First-principles data

Compound	Symmetry	Theory	Electron effective mass [electron masses]
orthorhombic ordered ZnSe0.125Te0.875	No. 42	DFT (r2SCAN)	0.11